MgMo₂O₄ (space group Fd-3m) (temperature: 300, mass of: Mg, mass: 240.0) was studied in Boltzmann equation in r2SCAN+U, with Mg's mass set to 240, where its mean fractional linewidth ⟨Γ/ω⟩ at T = 300 K from the phonon BTE (r2SCAN+U, one element assigned a different mass) equals 0.72 %, its interband tunnelling share of the lattice thermal conductivity at 300 K (Boltzmann equation, r²SCAN+U, modified mass for one element) equals 2.07 %, its four-phonon scattering fraction for heat-carrying phonons at 300 K (BTE, r2SCAN+U, one element's mass changed) equals 12.5 % and its mean free path above which phonons carry half of the heat at 300 K (Boltzmann transport equation, r²SCAN+U, altered mass for one element) equals 127.4 nm.